Calculated properties

## amorphous In-Zn oxide (In:Zn = 5:1), In atom (bonded to 6 O; 3.23 Å from the defect) at an O vacancy (charge +2; the missing O was bonded to 1 In and 2 Zn; nearest metals In at 2.2 Å, Zn at 2.3 Å, Zn at 2.5 Å, In at 3.2 Å and In at 3.7 Å)
DFT (r2SCAN) results
remark: not checked against measurements; a learned potential made the glass; without the cell's charged background, about 0.2 eV higher per unit of positive charge; with the core hole its sign may differ
initial-state In 1s binding-energy shift (relative to its element's mean in the defect-free film): -0.19 eV
initial-state In 1s binding-energy shift (relative to the same atom without the defect): -0.37 eV

## gas-phase ion-pair formation e⁻ + SiCl3(NEtMe) → SiCl2(NEtMe)⁺ + Cl⁻ + e⁻
CCSD(T)//ωB97X-D3(BJ) results
remark: not checked against measurements
thermochemical threshold energy at 0 K: 7.76 eV

## the aqueous reaction H2O2 + [SiF3(SiH2BH3)]⁻ → H2O + [SiF3(OSiH2BH3)]⁻, undissociated molecules at 1 mol/L in pure water, no explicit solvent
DLPNO-CCSD(T)/CBS//B3LYP-D4 plus ωB97M-V/SMD solvation results
remark: checked against only a few measurements
Gibbs energy of reaction at 25 °C: -538.8 kJ/mol

## Mo3Al in Pm-3n, Co on Al's site, rich limits set by the pure elements or spontaneous vacancies, ignoring other compounds
PBEsol on r2SCAN geometries results
remark: not checked against measurements
solution energy (Mo-rich, Co from bulk Co): 0.50 eV
solution energy (Al-rich, Co from bulk Co): 1.45 eV

## a-InGaZnO (In:Ga:Zn = 1:2:1), O atom (bonded to 2 Ga and 2 Zn; to 2 Ga and 1 Zn without the defect; 2.35 Å from the defect) at an O vacancy with one H 2.4 Å away (charge -1; as H on metal; the missing O was bonded to 3 Ga; the metals nearest to the vacant site are Ga at 1.4 Å, Zn at 2.0 Å, Ga at 2.3 Å, Zn at 3.0 Å and Ga at 3.2 Å)
HSE06 on r2SCAN geometries results
remark: such values missed their lab check; a learned potential made the glass; metals trap two of the electrons, and in HSE06 such forms are almost never as stable as charge +1
quadrupole coupling C_Q of ¹⁷O: -3.97 MHz

## Ge, Tc_Ge center, M_tot = 1 μ_B at q = 0, M_tot = 0 μ_B at q = -1
HISS results
remark: such values missed their lab check
emission width at 0 K (electron capture at charge 0): 0.09 eV
emission width at 0 K (hole capture at charge -1): 0.09 eV

## second intermediate in the aqueous cleavage of the Si-O bond of SiF-O at a corner of the prism Si6O9, on the edge between its two triangles, whose other corners bear H (a cluster model of SiO2) by acid hydrolysis with H3O⁺, 3 further explicit waters, etchant at 1 mol/L, associative path; at this point: adduct
B3LYP-D4/C-PCM results
Si-O distance (bond to the leaving group): 1.697 Å

## reaction Ir(MeCp)(chd)* + O* → Ir(cyclo[C(CH2)CHCHCHCH])(chd)* + OH* on Ir(211) precovered with 7.7 O per nm², 1.82 nm² cell, chd: 1,3-cyclohexadiene
harmonic transition-state theory on optB88-vdW//rev-vdW-DF2 results
remark: the same calculation in rev-vdW-DF2 missed its lab check on clean surfaces' barriers; an adsorbate's ring lies on the surface, and has nearly left its metal; an adsorbed state may be short-lived; the barrier may be too low, as DFT didn't follow the whole path; may be too fast, as any rise to the separated fragments isn't counted
log10 of the forward rate constant in s⁻¹ (200 °C, per site at unit coverages): 5.4
log10 of the forward rate constant in s⁻¹ (300 °C, per site at unit coverages): 6.6
log10 of the forward rate constant in s⁻¹ (400 °C, per site at unit coverages): 7.4

## Pd2Al3 in No. 164, freestanding 1.25-nm-diameter nanowire oriented along the [0001] direction, 40 atoms/cell, cell formula Al24Pd16, 300 K, I ∥ wire axis
PBEsol + non-self-consistent spin-orbit coupling on rescaled r2SCAN geometries results
remark: not checked against measurements
ballistic conductance: 7.88 G₀
ballistic conductance per cross-sectional area: 0.498 ×10¹⁵ S/m²
ratio to the bulk's ballistic conductance per area: 1.11
ratio to the bulk's conductivity (at the same constant relaxation time): 0.749

## BiSbTe3 in No. 10, Cu_Bi center, ordered compound, μi set to the pure elements
r2SCAN+rVV10 with HSE06 band edges results
remark: an unsure finite-size correction; not checked against measurements
formation energy with Fermi level in mid gap: 0.72 eV
most stable charge with Fermi level in mid gap: -2 e

## HfB2 in No. 191, Ta_Hf center, chemical-potential range limited by precipitation of the pure elements or by vacancies forming spontaneously, without other compounds as competing phases
DFT (r2SCAN) results
remark: not checked against measurements; may not be converged with the cell's size
solution energy (Hf-rich, Ta from bulk Ta): 1.02 eV
solution energy (B-rich, Ta from bulk Ta): -2.19 eV

## amorphous InGaZnO4 with 6.9 OH per nm², band of the rock of SiH3 bonded to O (mixed with the skeletal bend at SiH3 bonded to O; 2 modes per cell) at the reacting site before the step O-SiH3* + H2O → O-SiH2(OH)* + H2 (earlier: SiH3(NiPr2) binds at O-H and loses NiPr2 as HNiPr2), 1.2 nm² cell
rev-vdW-DF2 results
remark: such values missed their lab check in r2SCAN+rVV10; one small patch, and a learned potential made the glass
harmonic wavenumber (intensity-weighted mean): 703 cm-1

## amorphous Ga-Zn mixed oxide with a molar Ga-to-Zn ratio of 1:1, O atom (bonded to 2 Ga and 2 Zn; to 1 Ga and 2 Zn without the defect; 2.84 Å from the defect) at an O vacancy holding one H (charge +1; as H on metal; the missing O was bonded to 3 Ga; nearest metals Ga at 1.9 Å, Ga at 2.4 Å, Ga at 2.8 Å, Zn at 2.9 Å and Zn at 3.4 Å)
HSE06 on r2SCAN geometries results
remark: such values missed their lab check; a learned potential made the glass; the sign means little, as η is near 1
quadrupole coupling C_Q of ¹⁷O: 1.38 MHz

## YAl3N4 in No. 8, Be_Y center, ordered alloy
DFT (r2SCAN) results
unpaired electrons (charge +1): 0.0
unpaired electrons (charge 0): 1
unpaired electrons (charge -1): 0.0
local moment on the Be atom (charge 0, in its PAW sphere): -0.01 μB

## an N vacancy with added H and F near the interface of Si3N4 on Si(001), 0.1 Å into the Si from interface 1
hybrid DFT (HSE06) results
remark: one site in one model
net spin moment (charge state 0): 1 μB
largest Hirshfeld spin of one atom, on Si (charge state 0): 0.49 μB

## hydroxylated ZrO2(001) of the monoclinic phase, with 7.5 bridging OH groups per nm², reaction O-H* + O-Ta(NMe2)4* → (O)2Ta(NMe2)3* + HNMe2 (later ligand exchange; following O-H* + Ta(NMe2)5 → O-Ta(NMe2)4* + HNMe2; the grafted Ta is bonded to two O of the surface), 1.07 nm² surface cell
r2SCAN+rVV10 results
remark: so low a frequency is only rough
lower bound on the transition state's imaginary frequency: 47 cm-1